Calculated properties

ScAl2N3 (I-4m2); r2SCAN; lowest q = 0 optical phonon frequency ν_opt (minus sign if imaginary): 213.5 cm-1